Calculated properties

Within PBEsol, Ta substituting for Hf in HfZr in P-6m2 (12.5% Ta) is found to have a density of states within about 0.4 eV of the Fermi level of 1.094 states/eV per atom.